Computed values

According to PBEsol+SOC, tetragonal Ir<sub>3</sub>Au<sub>5</sub> (P4/mmm, no. 123) has a density of states N(E) averaged over approximately E<sub>F</sub> ± 0.2 eV of 1.050 states/eV per atom.
According to HLE17, PuPt (R-3m) (remark: not the ground state) has a density of states N(E) averaged over approximately E<sub>F</sub> ± 0.2 eV of 1.320 states/eV per atom, an average electron speed at the Fermi level of 2.945 10⁵ m/s, a spin polarisation in the vicinity of the Fermi level of 73.33 % and a largest on-site spin moment of 6.598 Bohr magnetons.
At the DFT-r2SCAN level, La2MnFeO6 (R-3) shows a density of states N(E) averaged over approximately E<sub>F</sub> ± 0.2 eV of 0.194 states/eV per atom, a spin polarisation in the vicinity of the Fermi level of -51.80 % and a largest on-site spin moment of 3.516 Bohr magnetons.
According to AM05, orthorhombic TaPt (Pmma, no. 51) has a density of states N(E) averaged over approximately E<sub>F</sub> ± 0.2 eV of 0.799 states/eV per atom and an average electron speed at the Fermi level of 3.943 10⁵ m/s.
According to DFT-PBEsol, tetragonal Au<sub>4</sub>Ga (I-42m, no. 121) has a density of states N(E) averaged over approximately E<sub>F</sub> ± 0.2 eV of 0.391 states/eV per atom.
At the BLYP level, HfIr5Al4 (P4/mmm) (+2.25% uniaxial strain along [001], other dimensions held) shows a density of states N(E) averaged over approximately E<sub>F</sub> ± 0.2 eV of 0.223 states/eV per atom.
According to DFT-r2SCAN, monoclinic HfTa<sub>4</sub>C<sub>3</sub>N (Cm, no. 8) (+1% strain along [100], no Poisson relaxation) has a density of states N(E) averaged over approximately E<sub>F</sub> ± 0.2 eV of 0.418 states/eV per atom, a strain-induced change in total energy of 1.719 meV atom⁻¹ and a uniaxial stress (tension positive) of 4.511 GPa.
According to rev-vdW-DF2, tetragonal Ta<sub>4</sub>Ru (I4/m, no. 87) has a density of states N(E) averaged over approximately E<sub>F</sub> ± 0.2 eV of 0.639 states/eV per atom.
According to DFT-r2SCAN, trigonal Co<sub>2</sub>Ga<sub>3</sub> (P-3m1, no. 164) (uniaxial strain ∥ [0001]: +2%) has a density of states N(E) averaged over approximately E<sub>F</sub> ± 0.2 eV of 0.811 states/eV per atom, a strain-induced change in total energy of 4.380 meV atom⁻¹ and a uniaxial stress (tension positive) of 5.361 GPa.
At the r²SCAN+D3(BJ)-ATM level, Pt2PdSe6 (P-31m) (+1.5% shear strain between [11-20] and [1-100]) shows a density of states N(E) averaged over approximately E<sub>F</sub> ± 0.2 eV of 0.237 states/eV per atom, a strain-induced change in total energy of 0.814 meV atom⁻¹ and a τ of 0.842 GPa.
According to GAM, monoclinic Ca<sub>2</sub>IrGaO<sub>6</sub> (C2/m, no. 12) has a density of states N(E) averaged over approximately E<sub>F</sub> ± 0.2 eV of 0.407 states/eV per atom, a spin polarisation in the vicinity of the Fermi level of -89.60 % and a largest on-site spin moment of 1.045 Bohr magnetons.
According to BLYP, Ti<sub>2</sub>AlN MAX phase ((11-20) in-plane biaxial strain of -0.75%) has a density of states N(E) averaged over approximately E<sub>F</sub> ± 0.2 eV of 0.469 states/eV per atom.
According to N12-SX, tetragonal Sc<sub>2</sub>TiZnN (P4/mmm, no. 123) (uniaxial strain ∥ [001]: -4.5%) has a density of states N(E) averaged over approximately E<sub>F</sub> ± 0.2 eV of 0.345 states/eV per atom.
According to DFT-PBEsol, tetragonal Pd<sub>4</sub>GeSi (P4/mmm, no. 123) has a density of states N(E) averaged over approximately E<sub>F</sub> ± 0.2 eV of 0.314 states/eV per atom.
According to DFT-PBEsol, orthorhombic Mn<sub>3</sub>AlB<sub>4</sub> (Pmmm, no. 47) ((001) in-plane biaxial strain of -2%) has a density of states N(E) averaged over approximately E<sub>F</sub> ± 0.2 eV of 0.426 states/eV per atom, a spin polarisation in the vicinity of the Fermi level of 6.82 %, a largest on-site spin moment of 1.549 Bohr magnetons, an E<sub>MCA</sub> (positive: easy axis, negative: easy plane) of 0.017 meV atom⁻¹, a MCA energy density (+ easy axis, − easy plane) of 0.335 MJ/m³ and an orbital part of the moment on the most strongly magnetic element of -0.004 Bohr magnetons.
According to DFT-HSE06, orthorhombic VPt<sub>3</sub> (Pmmn, no. 59) has a density of states N(E) averaged over approximately E<sub>F</sub> ± 0.2 eV of 0.433 states/eV per atom.
At the MS2 level, tetragonal TaAgGa<sub>2</sub> (P4/mmm, no. 123) (at the lattice parameters of TaCuGa<sub>2</sub>) shows a density of states N(E) averaged over approximately E<sub>F</sub> ± 0.2 eV of 0.229 states/eV per atom and an average electron speed at the Fermi level of 7.601 10⁵ m/s.
At the AM05+U+SOC level, tetragonal BaAuP (I-4m2, no. 119) (at the lattice parameters of SrAuP) shows a density of states N(E) averaged over approximately E<sub>F</sub> ± 0.2 eV of 0.163 states/eV per atom.
At the DFT (LDA) level, tetragonal SrPtGa<sub>2</sub>Si (I4mm, no. 107) (5 GPa) shows a density of states N(E) averaged over approximately E<sub>F</sub> ± 0.2 eV of 0.384 states/eV per atom.
At the OFR2 level, MoN (P63/mmc) shows a density of states N(E) averaged over approximately E<sub>F</sub> ± 0.2 eV of 0.383 states/eV per atom.
According to DFT-r2SCAN, tetragonal EuNiGe<sub>3</sub> (I4mm, no. 107) has a density of states N(E) averaged over approximately E<sub>F</sub> ± 0.2 eV of 0.513 states/eV per atom, a spin polarisation in the vicinity of the Fermi level of 39.31 % and a largest on-site spin moment of 6.438 Bohr magnetons.
At the DFT-PBEsol level, MoCu8 (I4/mmm) (remark: doubtful: the cells may differ in a second way, such as a distortion that only some of them made, so their differences needn't come from the stated change) shows a density of states N(E) averaged over approximately E<sub>F</sub> ± 0.2 eV of 0.494 states/eV per atom.
At the DFT-PBEsol level, orthorhombic Co<sub>6</sub>PtNi (Pmm2, no. 25) shows a density of states N(E) averaged over approximately E<sub>F</sub> ± 0.2 eV of 0.933 states/eV per atom, a spin polarisation in the vicinity of the Fermi level of -63.11 % and a largest on-site spin moment of 1.693 Bohr magnetons.
According to DFT-PBEsol, rhombohedral Ru<sub>3</sub>Ir<sub>2</sub>Ni<sub>2</sub> (R-3m, no. 166) ((10-10) in-plane biaxial strain of +1%) has a density of states N(E) averaged over approximately E<sub>F</sub> ± 0.2 eV of 1.292 states/eV per atom, a strain-induced change in total energy of 4.999 meV atom⁻¹ and an average in-plane stress (tensile positive) of 6.015 GPa.
According to DFT-r2SCAN, Lu2FeIn (P4/mmm) (on the lattice of Sc2FeIn) has a density of states N(E) averaged over approximately E<sub>F</sub> ± 0.2 eV of 0.367 states/eV per atom and an average electron speed at the Fermi level of 5.176 10⁵ m/s.
According to DFT-r2SCAN, orthorhombic Fe<sub>3</sub>Pt<sub>2</sub>PdNi<sub>2</sub> (Pmmm, no. 47) has a density of states N(E) averaged over approximately E<sub>F</sub> ± 0.2 eV of 0.519 states/eV per atom, a spin polarisation in the vicinity of the Fermi level of -46.54 % and a largest on-site spin moment of 3.222 Bohr magnetons.
At the DFT-PBEsol level, IrCoZnGa (F-43m) shows a density of states N(E) averaged over approximately E<sub>F</sub> ± 0.2 eV of 0.424 states/eV per atom, an average electron speed at the Fermi level of 5.320 10⁵ m/s, a Hill shear modulus of 85.36 GPa, a Young's modulus (Voigt–Reuss–Hill average) of 226.6 GPa, a stiffness matrix element C11 of 293.6 GPa and a stiffness matrix element C12 of 181.0 GPa.
According to SCAN, monoclinic Zr<sub>4</sub>PtSi<sub>4</sub> (C2/m, no. 12) has a density of states N(E) averaged over approximately E<sub>F</sub> ± 0.2 eV of 0.501 states/eV per atom.
At the TPSS level, TiNb4C4 (I4/m) (+2% uniaxial strain along [110], other dimensions held) shows a density of states N(E) averaged over approximately E<sub>F</sub> ± 0.2 eV of 0.480 states/eV per atom.
According to DFT-HSE06, tetragonal Sc<sub>3</sub>PdNi<sub>2</sub> (P4/mmm, no. 123) has a density of states N(E) averaged over approximately E<sub>F</sub> ± 0.2 eV of 0.493 states/eV per atom, a Hill shear modulus of 55.32 GPa, a Young's modulus (Voigt–Reuss–Hill average) of 143.1 GPa, a stiffness matrix element C11 of 209.4 GPa, a stiffness matrix element C12 of 60.46 GPa and a stiffness matrix element C13 of 71.17 GPa.
According to DFT-PBEsol, MoPd4Ni3 (I4/mmm) (at 6 GPa) has a density of states N(E) averaged over approximately E<sub>F</sub> ± 0.2 eV of 1.167 states/eV per atom, a spin polarisation in the vicinity of the Fermi level of -14.96 % and a largest on-site spin moment of 0.219 Bohr magnetons.
At the rSCAN level, tetragonal Nb<sub>4</sub>W<sub>5</sub>Mo (P4/mmm, no. 123) shows a density of states N(E) averaged over approximately E<sub>F</sub> ± 0.2 eV of 0.492 states/eV per atom.